Simulation summary

Compound, Space group, System, Method, Remark, Result, experimental value
ScInN2, P4/mmm, -, DFT-HSE06, -, computed band gap 1.41 eV, -
rock-salt zirconium mononitride (001), Fm-3m, 18.2 Å thin film, DFT-PBE, doubtful: it includes the strain energy of another functional's geometry, surface energy 1.32 J/m2, -
HfZrS4, C2/m, "sheet, 1 layer", GLLB-SC, -, computed band gap 2.26 eV, -
BiCu, P63/mmc, -, DFT-r2SCAN, doubtful, density of states within about 0.4 eV of the Fermi level 0.403 states/eV per atom, -
TaWN2, Pmc21, "C substituting for N (next to 4 Ta and 2 W), 25% C", DFT-PBE, -, density of states within about 0.4 eV of the Fermi level 0.246 states/eV per atom, -
Pt2GeSi, Pmn21, -, WC, -, density of states within about 0.4 eV of the Fermi level 0.251 states/eV per atom, -
LaRu2P2, I4/mmm, "Te_P, 1 out of 10", DFT-r2SCAN, -, density of states within about 0.4 eV of the Fermi level 0.464 states/eV per atom, -
layered hexagonal aluminum nitride (11-20), -, 16.5 Å thin film, DFT-PBEsol, -, ionization energy 4.59 eV, "AlN (P63mc): ionisation energy = 9.5 eV (air-exposed epitaxial film, unchanged after sputter and anneal, synchrotron ARUPS)"